amorphous In-Ga oxide (In:Ga = 1:2), Ga atom (bonded to 4 O; 2.41 Å from the defect) at an O vacancy (charge +2; the missing O was bonded to 1 In and 2 Ga; nearest metals Ga at 2.4 Å, In at 2.5 Å, Ga at 2.5 Å, In at 3.1 Å and Ga at 3.6 Å); r2SCAN (remark: not checked against measurements; a learned potential made the glass; includes a lasting rearrangement of the glass; without the cell's charged background, about 0.2 eV higher per unit of positive charge; with the core hole its sign may differ); initial-state ΔBE(Ga 1s) vs. the Ga mean in the defect-free film: 0.20 eV; initial-state Ga 1s core-level shift (CLS) from the same atom's binding energy in the pristine structure: 0.31 eV
amorphous Ga-Zn oxide (Ga:Zn = 1:2), Ga atom (neighbours O at 1.83, 1.84, 2.00 and 2.18 Å; H at 1.63 Å; nearest metal Ga at 2.93 Å; 1.63 Å from the defect) at an O vacancy holding two H (charge 0; as two H on metals; the missing O was bonded to 2 Ga and 1 Zn; nearest metals Zn at 1.7 Å, Ga at 2.3 Å, Ga at 2.3 Å, Zn at 3.4 Å and Ga at 3.4 Å); r2SCAN (remark: not checked against measurements; a learned potential made the glass; with the core hole its sign may differ); initial-state ΔBE(Ga 1s) vs. the Ga mean in the defect-free film: 0.31 eV; initial-state Ga 1s core-level shift (CLS) from the same atom's binding energy in the pristine structure: 0.11 eV
amorphous Ga2O3, Ga atom (bonded to 4 O; 3.16 Å from the defect) at an O vacancy holding one H (charge +1; as H on metal; the missing O was bonded to 3 Ga; nearest metals Ga at 1.9 Å, Ga at 1.9 Å, Ga at 2.2 Å, Ga at 3.2 Å and Ga at 3.4 Å); r2SCAN (remark: not checked against measurements; a learned potential made the glass; without the cell's charged background, about 0.2 eV higher per unit of positive charge; with the core hole its sign may differ); initial-state ΔBE(Ga 1s) vs. the Ga mean in the defect-free film: 0.03 eV; initial-state Ga 1s core-level shift (CLS) from the same atom's binding energy in the pristine structure: 0.08 eV
In-Ga-Zn oxide (amorphous, 2:1:2 metal atomic ratio), Ga atom (with a share of the trapped electrons; neighbours O at 1.92, 1.94 and 1.97 Å; nearest metal Zn at 2.41 Å; 1.82 Å from the defect) at an O vacancy holding one H (charge -1; as H on metal; the missing O was bonded to 1 In, 1 Ga and 1 Zn; nearest metals Ga at 1.8 Å, Zn at 1.9 Å, Zn at 2.5 Å, In at 2.7 Å and Ga at 3.6 Å); r2SCAN (remark: not checked against measurements; a learned potential made the glass; it may ionize in a larger cell; metals trap two of the electrons, and in HSE06 such forms are almost never as stable as charge +1; without the cell's charged background, about 0.2 eV higher per unit of positive charge; with the core hole its sign may differ); initial-state ΔBE(Ga 1s) vs. the Ga mean in the defect-free film: -0.25 eV; initial-state Ga 1s core-level shift (CLS) from the same atom's binding energy in the pristine structure: -0.36 eV
Ga-Zn-O in the amorphous phase (Ga:Zn at. ratio 1:1), Ga atom (bonded to 4 O; 3.78 Å from the defect) at an O vacancy holding two H (charge 0; as two H on metals; the missing O was bonded to 2 Ga and 1 Zn; nearest metals Ga at 1.7 Å, Ga at 2.0 Å, Zn at 2.4 Å, Zn at 3.0 Å and Zn at 3.3 Å); r2SCAN (remark: not checked against measurements; a learned potential made the glass; with the core hole its sign may differ); initial-state ΔBE(Ga 1s) vs. the Ga mean in the defect-free film: -0.43 eV; initial-state Ga 1s core-level shift (CLS) from the same atom's binding energy in the pristine structure: -0.03 eV
Ga-Zn-O in the amorphous phase (Ga:Zn at. ratio 5:1), Ga atom (bonded to 4 O; to 5 O without the defect; 3.70 Å from the defect) at interstitial H (charge -1; as a hydroxyl; nearest metals Ga at 2.3 Å, Ga at 2.6 Å, Ga at 2.7 Å, Zn at 3.0 Å and Ga at 3.2 Å); r2SCAN (remark: not checked against measurements; a learned potential made the glass; metals trap two of the electrons; includes a lasting rearrangement of the glass; without the cell's charged background, about 0.2 eV higher per unit of positive charge; with the core hole its sign may differ); initial-state ΔBE(Ga 1s) vs. the Ga mean in the defect-free film: 0.01 eV; initial-state Ga 1s core-level shift (CLS) from the same atom's binding energy in the pristine structure: 0.07 eV
In-Ga-O in the amorphous phase (In:Ga at. ratio 1:5), Ga atom (bonded to 4 O; 3.98 Å from the defect) at an O vacancy holding one H (charge -1; as H on metal; the missing O was bonded to 1 In and 2 Ga; nearest metals Ga at 1.8 Å, In at 2.1 Å, Ga at 2.1 Å, Ga at 3.4 Å and Ga at 3.6 Å); r2SCAN (remark: not checked against measurements; a learned potential made the glass; metals trap two of the electrons, and in HSE06 such forms are almost never as stable as charge +1; without the cell's charged background, about 0.2 eV higher per unit of positive charge; with the core hole its sign may differ); initial-state ΔBE(Ga 1s) vs. the Ga mean in the defect-free film: -0.48 eV; initial-state Ga 1s core-level shift (CLS) from the same atom's binding energy in the pristine structure: 0.02 eV
non-crystalline InGaZnO4, Ga atom (with a share of the trapped electrons; neighbours O at 1.88, 1.95 and 2.03 Å; nearest metal Zn at 2.51 Å; 1.62 Å from the defect) at an O vacancy with one H 2.1 Å away (charge -1; as H on metal; the missing O was bonded to 1 Ga and 2 Zn; the metals nearest to the vacant site are Zn at 1.4 Å, Ga at 1.6 Å, Zn at 2.8 Å, Zn at 3.4 Å and Zn at 3.6 Å); r2SCAN (remark: not checked against measurements; a learned potential made the glass; metals trap two of the electrons, and in HSE06 such forms are almost never as stable as charge +1; without the cell's charged background, about 0.2 eV higher per unit of positive charge; with the core hole its sign may differ); initial-state ΔBE(Ga 1s) vs. the Ga mean in the defect-free film: -0.28 eV; initial-state Ga 1s core-level shift (CLS) from the same atom's binding energy in the pristine structure: -0.13 eV
amorphous In-Ga oxide (In:Ga = 1:1), Ga atom (with a share of the trapped electrons; neighbours O at 1.89 and 2.03 Å; H at 1.70 Å; nearest metal In at 2.64 Å; 1.53 Å from the defect) at an O vacancy holding one H (charge -1; as H on metal; the missing O was bonded to 3 In and 1 Ga; nearest metals Ga at 1.5 Å, In at 2.4 Å, In at 2.4 Å, In at 2.5 Å and Ga at 3.6 Å); r2SCAN (remark: not checked against measurements; a learned potential made the glass; it may ionize in a larger cell; metals trap two of the electrons, and in HSE06 such forms are almost never as stable as charge +1; without the cell's charged background, about 0.2 eV higher per unit of positive charge; with the core hole its sign may differ); initial-state ΔBE(Ga 1s) vs. the Ga mean in the defect-free film: 0.48 eV; initial-state Ga 1s core-level shift (CLS) from the same atom's binding energy in the pristine structure: -0.12 eV
amorphous In-Ga oxide (In:Ga = 2:1), Ga atom (bonded to 5 O; 2.72 Å from the defect) at interstitial H (charge +1; as a hydroxyl; nearest metals In at 2.4 Å, In at 2.4 Å, In at 2.7 Å, Ga at 2.7 Å and Ga at 2.9 Å); r2SCAN (remark: not checked against measurements; a learned potential made the glass; without the cell's charged background, about 0.2 eV higher per unit of positive charge; with the core hole its sign may differ); initial-state ΔBE(Ga 1s) vs. the Ga mean in the defect-free film: -0.13 eV; initial-state Ga 1s core-level shift (CLS) from the same atom's binding energy in the pristine structure: 0.00 eV
Ga-Zn-O in the amorphous phase (Ga:Zn at. ratio 2:1), Ga atom (bonded to 4 O; 3.49 Å from the defect) at an O vacancy holding one H (charge -1; as H on metal; the missing O was bonded to 3 Ga; nearest metals Ga at 1.6 Å, Ga at 1.7 Å, Ga at 2.2 Å, Zn at 3.3 Å and Ga at 3.5 Å); r2SCAN (remark: not checked against measurements; a learned potential made the glass; metals trap two of the electrons; without the cell's charged background, about 0.2 eV higher per unit of positive charge; with the core hole its sign may differ); initial-state ΔBE(Ga 1s) vs. the Ga mean in the defect-free film: 0.06 eV; initial-state Ga 1s core-level shift (CLS) from the same atom's binding energy in the pristine structure: -0.07 eV
amorphous In-Ga-Zn oxide (In:Ga:Zn = 1:3:2), Ga atom (bonded to 4 O; 2.08 Å from the defect) at an O vacancy (charge +2; the missing O was bonded to 3 Ga; nearest metals Ga at 1.9 Å, Ga at 2.1 Å, Ga at 2.4 Å, Ga at 3.3 Å and Ga at 3.3 Å); r2SCAN (remark: not checked against measurements; a learned potential made the glass; includes a lasting rearrangement of the glass; without the cell's charged background, about 0.2 eV higher per unit of positive charge; with the core hole its sign may differ); initial-state ΔBE(Ga 1s) vs. the Ga mean in the defect-free film: -0.11 eV; initial-state Ga 1s core-level shift (CLS) from the same atom's binding energy in the pristine structure: -0.09 eV
In-Ga-Zn oxide (amorphous, 1:2:1 metal atomic ratio), Ga atom (bonded to 4 O; 3.74 Å from the defect) at an O vacancy (charge +2; the missing O was bonded to 2 Ga and 1 Zn; nearest metals Ga at 2.5 Å, Zn at 2.7 Å, Ga at 2.7 Å, Ga at 2.9 Å and Ga at 3.1 Å); r2SCAN (remark: not checked against measurements; a learned potential made the glass; without the cell's charged background, about 0.2 eV higher per unit of positive charge; with the core hole its sign may differ); initial-state ΔBE(Ga 1s) vs. the Ga mean in the defect-free film: 0.40 eV; initial-state Ga 1s core-level shift (CLS) from the same atom's binding energy in the pristine structure: 0.09 eV
amorphous In-Ga-Zn oxide (In:Ga:Zn = 1:4:1), Ga atom (bonded to 4 O; 3.12 Å from the defect) at an O vacancy holding one H (charge -1; as H on metal; the missing O was bonded to 1 In and 3 Ga; nearest metals Ga at 1.8 Å, Ga at 2.0 Å, In at 2.5 Å, Ga at 2.5 Å and Ga at 3.1 Å); r2SCAN (remark: not checked against measurements; a learned potential made the glass; metals trap two of the electrons, and in HSE06 such forms are almost never as stable as charge +1; without the cell's charged background, about 0.2 eV higher per unit of positive charge; with the core hole its sign may differ); initial-state ΔBE(Ga 1s) vs. the Ga mean in the defect-free film: -0.02 eV; initial-state Ga 1s core-level shift (CLS) from the same atom's binding energy in the pristine structure: -0.08 eV
amorphous In-Ga-Zn oxide (In:Ga:Zn = 3:2:1), Ga atom (bonded to 4 O; 3.30 Å from the defect) at an O vacancy holding two H (charge 0; as two H on metals; the missing O was bonded to 2 In, 1 Ga and 1 Zn; nearest metals Zn at 1.7 Å, Ga at 2.0 Å, In at 2.8 Å, In at 2.8 Å and In at 3.2 Å); r2SCAN (remark: not checked against measurements; a learned potential made the glass; includes a lasting rearrangement of the glass; with the core hole its sign may differ); initial-state ΔBE(Ga 1s) vs. the Ga mean in the defect-free film: -0.05 eV; initial-state Ga 1s core-level shift (CLS) from the same atom's binding energy in the pristine structure: 0.04 eV
In-Ga-Zn oxide (amorphous, 1:3:6 metal atomic ratio), Ga atom (bonded to 3 O and 1 H; to 4 O without the defect; 1.70 Å from the defect) at an O vacancy holding two H (charge +2; as one H on metal and a hydroxyl; the missing O was bonded to 2 Ga and 1 Zn; nearest metals Ga at 1.8 Å, Ga at 1.9 Å, Zn at 2.6 Å, Zn at 3.2 Å and Ga at 3.4 Å); r2SCAN (remark: not checked against measurements; a learned potential made the glass; without the cell's charged background, about 0.2 eV higher per unit of positive charge; with the core hole its sign may differ); initial-state ΔBE(Ga 1s) vs. the Ga mean in the defect-free film: 0.79 eV; initial-state Ga 1s core-level shift (CLS) from the same atom's binding energy in the pristine structure: 0.72 eV
In-Ga-Zn oxide (amorphous, 2:3:1 metal atomic ratio), Ga atom (bonded to 4 O; 2.40 Å from the defect) at an O vacancy (charge +2; the missing O was bonded to 1 In, 2 Ga and 1 Zn; nearest metals In at 2.0 Å, Ga at 2.0 Å, Zn at 2.2 Å, Ga at 2.4 Å and Ga at 3.4 Å); r2SCAN (remark: not checked against measurements; a learned potential made the glass; includes a lasting rearrangement of the glass; without the cell's charged background, about 0.2 eV higher per unit of positive charge; with the core hole its sign may differ); initial-state ΔBE(Ga 1s) vs. the Ga mean in the defect-free film: -0.17 eV; initial-state Ga 1s core-level shift (CLS) from the same atom's binding energy in the pristine structure: 0.03 eV
In-Ga-O in the amorphous phase (In:Ga at. ratio 3:1), Ga atom (neighbours O at 1.78, 1.83, 1.84 and 1.93 Å; nearest metal In at 3.02 Å), pristine, quenched model 6; r2SCAN (remark: not checked against measurements; a learned potential made the glass); initial-state ΔBE(Ga 1s) vs. the Ga mean in the defect-free film: -0.04 eV
In-Ga-Zn oxide (amorphous, 3:1:1 metal atomic ratio), Ga atom (bonded to 5 O; 3.29 Å from the defect) at interstitial H (charge -1; as H on metal; nearest metals In at 1.9 Å, In at 1.9 Å, Ga at 3.2 Å, Ga at 3.3 Å and Ga at 3.3 Å); r2SCAN (remark: not checked against measurements; a learned potential made the glass; usually not the lowest form at this charge; without the cell's charged background, about 0.2 eV higher per unit of positive charge; with the core hole its sign may differ); initial-state ΔBE(Ga 1s) vs. the Ga mean in the defect-free film: 0.00 eV; initial-state Ga 1s core-level shift (CLS) from the same atom's binding energy in the pristine structure: 0.10 eV